Computed values

Q: What does vdW-DF-cx give for MoSnSi(0001) in P3₂12 (11.7 Å thick film)?
A: The work function φ is 4.1 eV.